WKCsS4 [P21/m] was studied in HSE, where its calculated energy band gap equals 2.89 eV.
Fr2NaPbF6 [Fm-3m] was studied in HSE, where its calculated energy band gap equals 1.26 eV.
SnZnHfMg [Pmmm] was studied in r²SCAN, where its calculated energy band gap equals 0.00 eV.
Within HSE, BaCN2 [R-3c] is found to have a calculated energy band gap of 3.28 eV.